SOGGA gives GeNb7 [I4/mmm] (+3% uniaxial deformation along [110], cell otherwise fixed) a density of states within about 0.2 eV of the Fermi level of 1.189 states/eV per atom.